| crystal | space group | system | method | wire-grid extinction ratio (ER) at λ = 248 nm [dB] | transmission of the wire grid at 248 nm [%] |
|---|---|---|---|---|---|
| Bi5Al2O12 | C2/m | - | Meep, on r²SCAN | 18.0 | 56 |
| RbBaInMoO6 | F-43m | gap: HSE06, wavelength: 248, period: 100, width: 30, height: 150 | Meep, on r²SCAN with the gap of HSE06 | 37.0 | 42 |
| half-Heusler IrHfSb | - | - | Meep, on r²SCAN+rVV10 with the gap of HSE06 | 44.8 | 36 |
| monoclinic Cu7Bi8AgO8Se2S6 | Pm, no. 6 | gap: own, wavelength: 248, period: 100, width: 30, height: 150 | Meep, on r²SCAN+rVV10 | 52.1 | 40 |
| trigonal Cu2LuLi2Te4 | P-3m1, no. 164 | gap: HSE06, wavelength: 248, period: 100, width: 30, height: 150 | Meep, on r²SCAN | 41.2 | 41 |
| tetragonal HfPd2S4 | I41/a, no. 88 | - | Meep, on r²SCAN with the gap of HSE06 | 47.9 | 39 |